Calculated properties

Formula; Space group; Case; Theory; Calculated Eg^dir [eV]; observed
C₂HgN₂S₂; Cmce; -; GW (G₀W₀@HSE06); 3.722; -
Cd₄ZnHgTe₆; P1; -; B3LYP; 1.544; -
C₄H₅N₃O₂; P1; uniaxial [100] strain of +3%; DSH; 5.090; -
Hf₃Br₂Cl₄; P3m1; -; GW (G₀W₀@HSE06); 2.423; -
Ga₃In₃P₂Sb₄; Cm; biaxial ε∥ = +3%, (001) plane; HSE; 0.272; -
MgCu₂SiS₄; Pmn2₁; (001) plane strained biaxially by +1%, remaining dimensions unchanged; LDA; 1.407; unstrained MgCu2SiS4 (orthorhombic, Pmn21): band gap = 3.2 eV
zinc metasilicate; Ibam; uniaxial [001] strain of +2%; HSE; 5.514; -
GaBP₂; P3m1; biaxial ε∥ = -0.8%, (112̄0) plane; evGW0@r2SCAN; 1.351; -
C6H2B2Cl2Se4; P-1; at 2 GPa; mTASK; 4.076; -
Ba₂Sr₂Sb₂O; I4/mmm; -; HSE; 1.119; -
Ge₄Zn₂O₄Br₃Cl; P1; -; HSE; 3.371; -
calcium cyanamide; P6₃/mmc; -; EV93; 4.413; -
Be₂Zn₅S₇; R3m; biaxial ε∥ = +2%, (0001) plane; GW (G₀W₀@r2SCAN); 3.944; -
Ga₄Al₂P₃As₃; Pm; uniaxial [100] strain of +3.6%; HSE06@PBE; 1.790; -
Tl₃SeO₄F; I4/mcm; -; HSE06@PBE; 4.089; -
tetragonal barium tungstate; -; biaxial ε∥ = -2%, (100) plane; LDA; 4.608; -